First-principles data

At the r²SCAN+rVV10 and r²SCAN level, Na3InCl6 (P-31c) shows a frequency of the most intense IR-active phonon of 257 cm^-1, an integrated IR intensity (strongest peak) of 248 km/mol, a sum of infrared (IR) band intensities of 1308 km/mol and a highest polar longitudinal optical phonon frequency of 294 cm^-1.

At the r²SCAN level, Ti2GeSi (P2_1/m) shows a percent a-axis strain at 1% volumetric strain of 0.30, a relative change in lattice constant b (%) for a volume expansion of 1% of 0.29 and a percent change in lattice parameter c per 1% change in volume of 0.41.

According to r²SCAN, silver diphosphide (P2_1/c) (T/K = 300) has a 3rd-order/2nd-order force ratio in percent for thermal displacements with classical statistics of 19, a four-phonon scattering as a percentage of all scattering of heat-carrying phonons of 26 and a percent of lattice heat conduction due to interband phonon tunneling of 10.

According to r²SCAN + SOC, conduction-band electrons in YScO2S (P4mm) has a (S²σ/τ)_max at T = 300 K of 7.8 ×10¹⁰ W/(m K² s), a (S²σ/τ)_max at T = 600 K of 26 ×10¹⁰ W/(m K² s) and a (S²σ/τ)_max at T = 900 K of 44 ×10¹⁰ W/(m K² s).

At the r²SCAN level, hcp Ni (P63/mmc) (at 300 K) shows a median MFP of heat-carrying phonons of 13 nm, a median group velocity of heat-carrying phonons of 2.6 km s⁻¹ and a τ_median of heat-conducting phonons of 4.3 ps.

According to r²SCAN, NaVO2F2 (P2_1) has a c_V(298 K) of 0.816 J/(g K).

At the r²SCAN level, chalcopyrite cadmium silicon arsenide shows a C11 of 105 GPa, a C12 of 49.7 GPa, a C13 of 55.1 GPa, a C33 of 88.7 GPa, a C44 of 47.6 GPa and a C66 of 43.5 GPa.

According to r²SCAN, BiGeSbO6 (P-31c) has a formation enthalpy of -1.6 eV atom⁻¹.

At the r²SCAN + SOC level, conduction-band electrons in Bi4As2S3 (P-3m1) (remark: The undoped crystal's own electrons and holes change the coefficient by 10 μV/K or more up to 10¹⁹ per cm³ at 300 K, up to 10¹⁹ at 600 K and up to 10²⁰ at 900 K, and the second set's often at heavier doping and lower temperature too. Those values, of which some even have their sign reversed, hang on the gap, and on giving electrons and holes the same relaxation time. r2SCAN usually makes a gap too narrow. HSE06 gives these bands a gap of 0.10 eV) shows a (S²σ/τ)_max at T = 300 K of 1.9 ×10¹⁰ W/(m K² s), a (S²σ/τ)_max at T = 600 K of 9.6 ×10¹⁰ W/(m K² s) and a (S²σ/τ)_max at T = 900 K of 22 ×10¹⁰ W/(m K² s).

At the r²SCAN+rVV10 and r²SCAN level, NbOI3 (C2) shows a C46 of 0.5 GPa.

According to r²SCAN+rVV10 and r²SCAN, AgCdInS3 (Cm) has a max. longitudinal piezo coefficient e of 0.45 C/m², a piezoelectric coefficient d_33 maximized over crystal orientation of 10.6 pC/N, a maximum shear piezoelectric coefficient d of 19.5 pC/N, an absolute hydrostatic piezoelectric constant d_h of 0.3 pC/N, a highest longitudinal piezoelectric coefficient g of 120 mV m/N and a max. coupling kt² of 2.6 %.

At the r²SCAN + SOC level, conduction-band electrons in Ba3AsN (P6_3/mmc) (remark: The undoped crystal's own electrons and holes change the coefficient by 10 μV/K or more up to 10¹⁸ per cm³ at 900 K, and the second set's often at heavier doping and lower temperature too. Those values hang on the gap, and on giving electrons and holes the same relaxation time. r2SCAN usually makes a gap too narrow. HSE06 gives these bands a gap of 1.40 eV) shows a (S²σ/τ)_max at T = 300 K of 6.1 ×10¹⁰ W/(m K² s), a (S²σ/τ)_max at T = 600 K of 20 ×10¹⁰ W/(m K² s) and a (S²σ/τ)_max at T = 900 K of 42 ×10¹⁰ W/(m K² s).

According to HSE06 + SOC, conduction-band electrons in KCa4(BO3)3 (Ama2) has a S (300 K, doping 1e+18 cm⁻³) of -411 μV K⁻¹, a S (300 K, doping 1e+19 cm⁻³) of -220 μV K⁻¹ and a S (300 K, doping 1e+20 cm⁻³) of -70 μV K⁻¹.

At the r²SCAN level, Nb2FeNiSn2 (I-42d) shows a root-mean-square displacement of Nb along one axis at 298 K of 0.061 Å, a root-mean-square displacement of Fe along one axis at 298 K of 0.061 Å, a root-mean-square displacement of Ni along one axis at 298 K of 0.064 Å and a root-mean-square displacement of Sn along one axis at 298 K of 0.063 Å.

According to r²SCAN + SOC, antifluorite magnesium germanide (Fm-3m) (remark: The undoped crystal's own electrons and holes change the coefficient by 10 μV/K or more up to 10¹⁹ per cm³ at 600 K and up to 10²⁰ at 900 K, and the second set's often at heavier doping and lower temperature too. Those values, of which some even have their sign reversed, hang on the gap, and on giving electrons and holes the same relaxation time. r2SCAN usually makes a gap too narrow. HSE06 gives these bands a gap of 0.44 eV) has a thermoelectric power of the undoped crystal at 300 K of -166 μV K⁻¹, a thermoelectric power of the undoped crystal at 600 K of -71 μV K⁻¹ and a thermoelectric power of the undoped crystal at 900 K of -42 μV K⁻¹.

At the HSE06 level, mercury(II) hydroxide fluoride (P2_12_12_1) shows a high-frequency relative permittivity of 3.12, a refractive index of 1.77, a birefringence Δn of 0.169, a sub-gap reflectivity R of 0.077 and an electronic polarizability α_e of 5.04 Å³ per formula unit.